intermetallic MnFeCo [P$\bar{3}$m1, #164]
functional: r2SCAN
largest site-resolved magnetic moment: 3.33 μB
magnetization: 0.00 T
Fermi-level spin polarization magnitude: 0.00 %
energetic preference for ferromagnetism over the lowest-lying alternative ordering: -11 meV per magnetic atom

TiCoGe (titanium cobalt germanide) [Pnma, #62]
functional: r2SCAN
largest site-resolved magnetic moment: 0.91 μB
magnetization: 0.24 T
Fermi-level spin polarization magnitude: 7 %
energetic preference for ferromagnetism over the lowest-lying alternative ordering: 6 meV per magnetic atom

Ga$_{3}$MoO$_{6}$ (gallium molybdenum oxide) [P$\bar{3}$m1, #164]
functional: r2SCAN+rVV10
largest site-resolved magnetic moment: 1.61 μB
magnetization: 0.00 T
energetic preference for ferromagnetism over the lowest-lying alternative ordering: -208 meV per magnetic atom

intermetallic ThFe$_{4}$Ni$_{8}$ [I4/mmm, #139]
functional: r2SCAN
largest site-resolved magnetic moment: 2.95 μB
magnetization: 1.09 T
Fermi-level spin polarization magnitude: 52 %
energetic preference for ferromagnetism over the lowest-lying alternative ordering: 36 meV per magnetic atom

Co$_{2}$Al$_{2}$S$_{5}$ (cobalt aluminum sulfide) [P1, #1]
functional: r2SCAN+rVV10
largest site-resolved magnetic moment: 2.36 μB
magnetization: 0.05 T
energetic preference for ferromagnetism over the lowest-lying alternative ordering: -107 meV per magnetic atom

intermetallic VCrRh$_{2}$ [I4/mmm, #139]
functional: r2SCAN
largest site-resolved magnetic moment: 2.77 μB
magnetization: 0.00 T
Fermi-level spin polarization magnitude: 0.00 %
energetic preference for ferromagnetism over the lowest-lying alternative ordering: -52 meV per magnetic atom

Sr$_{2}$MnOS$_{3}$ [P1, #1]
functional: r2SCAN
largest site-resolved magnetic moment: 4.21 μB
magnetization: 0.00 T
energetic preference for ferromagnetism over the lowest-lying alternative ordering: -134 meV per magnetic atom

Ca$_{2}$Fe$_{2}$TaN$_{5}$ (calcium iron tantalum nitride) [Pnma, #62]
functional: r2SCAN
largest site-resolved magnetic moment: 3.05 μB
magnetization: 0.00 T
energetic preference for ferromagnetism over the lowest-lying alternative ordering: -411 meV per magnetic atom

Mn$_{2}$Te$_{2}$Se [C2/m, #12]
functional: r2SCAN+rVV10
largest site-resolved magnetic moment: 4.05 μB
magnetization: 0.00 T
Fermi-level spin polarization magnitude: 0.00 %
energetic preference for ferromagnetism over the lowest-lying alternative ordering: -30 meV per magnetic atom

CaFeCuAs$_{2}$ (calcium iron copper arsenide) [I$\bar{4}$m2, #119]
functional: r2SCAN
largest site-resolved magnetic moment: 2.95 μB
magnetization: 0.00 T
Fermi-level spin polarization magnitude: 0.00 %
energetic preference for ferromagnetism over the lowest-lying alternative ordering: -272.8 meV per magnetic atom

BaWC2 [P1]
functional: r2SCAN+rVV10
remark: the magnetic order is undecided
largest site-resolved magnetic moment: 0.06 μB
magnetization: 0.01 T
Fermi-level spin polarization magnitude: 5 %

Zr$_{3}$Mn$_{2}$Rh$_{8}$Ga$_{4}$Sn [P3m1, #156]
functional: r2SCAN
largest site-resolved magnetic moment: 3.93 μB
magnetization: 0.01 T
Fermi-level spin polarization magnitude: 27 %
energetic preference for ferromagnetism over the lowest-lying alternative ordering: -102 meV per magnetic atom

Y2ScFe6Os3B6 [R-3m]
functional: r2SCAN
largest site-resolved magnetic moment: 2.09 μB
magnetization: 0.64 T
Fermi-level spin polarization magnitude: 54 %
energetic preference for ferromagnetism over the lowest-lying alternative ordering: 16 meV per magnetic atom

MnY₃C₄ [No. 71]
functional: r2SCAN
largest site-resolved magnetic moment: 3.14 μB
magnetization: 0.00 T
Fermi-level spin polarization magnitude: 0.00 %
energetic preference for ferromagnetism over the lowest-lying alternative ordering: -58 meV per magnetic atom

GeIrF$_{8}$ [Pca2$_{1}$, #29]
functional: r2SCAN+rVV10
remark: the magnetic order is undecided
largest site-resolved magnetic moment: 0.46 μB
magnetization: 0.10 T
energetic preference for ferromagnetism over the lowest-lying alternative ordering: 0.0 meV per magnetic atom

CuGe2O5 [Pmma]
functional: r2SCAN
largest site-resolved magnetic moment: 0.62 μB
magnetization: 0.00 T
energetic preference for ferromagnetism over the lowest-lying alternative ordering: -21 meV per magnetic atom

Bi2Ni2S5 [C2/m]
functional: r2SCAN+rVV10
largest site-resolved magnetic moment: 1.40 μB
magnetization: 0.00 T
energetic preference for ferromagnetism over the lowest-lying alternative ordering: -61 meV per magnetic atom

Ca2Ni3 [P4332]
functional: r2SCAN
largest site-resolved magnetic moment: 0.36 μB
magnetization: 0.09 T
Fermi-level spin polarization magnitude: 52 %
energetic preference for ferromagnetism over the lowest-lying alternative ordering: 10 meV per magnetic atom

Fe$_{3}$AsO$_{6}$ [R3, #146]
functional: r2SCAN+U
remark: the magnetic order is undecided
largest site-resolved magnetic moment: 3.68 μB
magnetization: 0.36 T
energetic preference for ferromagnetism over the lowest-lying alternative ordering: -191 meV per magnetic atom

TaCo$_{3}$CuAs$_{4}$ (tantalum cobalt copper arsenide) [Pm, #6]
functional: r2SCAN+rVV10
largest site-resolved magnetic moment: 1.55 μB
magnetization: 0.33 T
Fermi-level spin polarization magnitude: 28 %
energetic preference for ferromagnetism over the lowest-lying alternative ordering: 6 meV per magnetic atom

Co3WN5 [P3m1]
functional: r2SCAN
largest site-resolved magnetic moment: 1.33 μB
magnetization: 0.00 T
Fermi-level spin polarization magnitude: 0.00 %
energetic preference for ferromagnetism over the lowest-lying alternative ordering: -10 meV per magnetic atom

Fe$_{2}$PdSb$_{6}$ (iron palladium antimonide) [Pnnm, #58]
functional: r2SCAN+rVV10
largest site-resolved magnetic moment: 1.45 μB
magnetization: 0.00 T
Fermi-level spin polarization magnitude: 0.00 %
energetic preference for ferromagnetism over the lowest-lying alternative ordering: -35 meV per magnetic atom

Ni2Pd7Te [P-3]
functional: PBEsol
remark: the magnetic order is undecided
largest site-resolved magnetic moment: 0.83 μB
magnetization: 0.17 T
Fermi-level spin polarization magnitude: 46 %
energetic preference for ferromagnetism over the lowest-lying alternative ordering: 0.0 meV per magnetic atom

Mn$_{4}$(SeO$_{3}$)$_{3}$(TeO$_{3}$) [Pm, #6]
functional: r2SCAN+U
largest site-resolved magnetic moment: 4.26 μB
magnetization: 0.00 T
energetic preference for ferromagnetism over the lowest-lying alternative ordering: -15 meV per magnetic atom

intermetallic MnGa [I4$_{1}$/amd, #141]
functional: r2SCAN
largest site-resolved magnetic moment: 3.31 μB
magnetization: 1.29 T
Fermi-level spin polarization magnitude: 35 %
energetic preference for ferromagnetism over the lowest-lying alternative ordering: 46.9 meV per magnetic atom
experiment: MnGa (L1_0, P4/mmm): saturation magnetisation = 0.78 T

intermetallic Zr$_{2}$Zn$_{2}$Sn [Cm, #8]
functional: r2SCAN
remark: the magnetic order is undecided
largest site-resolved magnetic moment: 0.12 μB
magnetization: 0.00 T
Fermi-level spin polarization magnitude: 2 %
energetic preference for ferromagnetism over the lowest-lying alternative ordering: 1 meV per magnetic atom

Ba$_{4}$TiTa$_{3}$O$_{12}$ (barium titanium tantalum oxide) [P4/mmm, #123]
functional: r2SCAN
largest site-resolved magnetic moment: 0.65 μB
magnetization: 0.00 T
Fermi-level spin polarization magnitude: 0.00 %
energetic preference for ferromagnetism over the lowest-lying alternative ordering: -52 meV per magnetic atom

VMn2GeC [Cmcm]
functional: r2SCAN
largest site-resolved magnetic moment: 2.60 μB
magnetization: 0.98 T
Fermi-level spin polarization magnitude: 33 %
energetic preference for ferromagnetism over the lowest-lying alternative ordering: 5.5 meV per magnetic atom

LiCoNi2 [Fm-3m]
functional: r2SCAN
largest site-resolved magnetic moment: 2.10 μB
magnetization: 0.84 T
Fermi-level spin polarization magnitude: 82 %
energetic preference for ferromagnetism over the lowest-lying alternative ordering: 28.9 meV per magnetic atom

Cr(BF$_{4}$)F$_{2}$ [P$\bar{1}$, #2]
functional: r2SCAN+U
largest site-resolved magnetic moment: 2.40 μB
magnetization: 0.00 T
energetic preference for ferromagnetism over the lowest-lying alternative ordering: -10 meV per magnetic atom

Li4SrLa15Co4O32 [C2]
functional: r2SCAN+U
largest site-resolved magnetic moment: 1.70 μB
magnetization: 0.00 T
energetic preference for ferromagnetism over the lowest-lying alternative ordering: -5 meV per magnetic atom

intermetallic Fe$_{2}$Al [P$\bar{3}$m1, #164]
functional: PBEsol
largest site-resolved magnetic moment: 2.10 μB
magnetization: 1.36 T
Fermi-level spin polarization magnitude: 15 %
energetic preference for ferromagnetism over the lowest-lying alternative ordering: 75 meV per magnetic atom